We ran DFT (LDA) on Cr₄SnS₈ (F4̄3m) (spins parallel) and found that its largest spin moment on one atom is 2.525 μB.
When Fe₆BN₂ (P3̄1m) (at 15 GPa) is calculated with hybrid DFT (HSE06), the largest spin moment on one atom is 2.666 μB.
When Ca2MnSe3 (Cmcm) (spins alternating (001) planes) is calculated with DFT-PBEsol, the largest spin moment on one atom is 3.904 μB and the energy relative to the ferromagnetic start is -55.25 meV per Mn atom.
We ran AM05 on rock salt CrC (-2% biaxial strain in the (001) plane) (remark: doubtful) and found that its largest spin moment on one atom is 0.000 μB.
When β-O (R-3m) is calculated with DFT (r2SCAN), the largest spin moment on one atom is 0.653 μB.
When Cs₂NpCl₆ (Fm3̄m) is calculated with MS-PBEl, the largest spin moment on one atom is 3.046 μB.
When PbMnWO₆ (P312) (spins up-down-up-down) is calculated with DFT-PBEsol, the largest spin moment on one atom is 2.678 μB and the energy relative to the parallel start is -4.796 meV per Mn atom.
When LaCmBr₃Cl₃ (P6̄) (+3% uniaxial strain along [11-20], other dimensions held) is calculated with DFT (r2SCAN), the largest spin moment on one atom is 6.542 μB.
We ran DFT (r2SCAN) on ScVTa2O8 (P2) and found that its largest spin moment on one atom is 1.828 μB.
When CdIrF6 (R-3) is calculated with TM, the largest spin moment on one atom is 0.726 μB.
We ran hybrid DFT (HSE06) on Y₆IrO₁₂ (R3̄) (+3% uniaxial strain along [0001]) and found that its largest spin moment on one atom is 1.758 μB.
When Na₂Mn₃Cl₈ (R3̄m) (spins parallel) is calculated with optB86b-vdW+U, the largest spin moment on one atom is 4.608 μB.
When BaSrCaFeS₆ (P4₂/mmc) is calculated with HISS, the largest spin moment on one atom is 3.083 μB.
We ran DFT (LDA) on Na₂NiCl₅ (I4mm) (remark: doubtful: it relaxed to a cell whose proportions differ from the given one's by over 8%) and found that its largest spin moment on one atom is 0.595 μB.
When Li₃NpS₄ (C2/c) is calculated with DFT (r2SCAN), the largest spin moment on one atom is 2.586 μB.
We ran vdW-DF on Ba3NiO4 (R-3c) (+1% biaxial strain in the (0001) plane, other dimensions held) and found that its largest spin moment on one atom is 1.261 μB.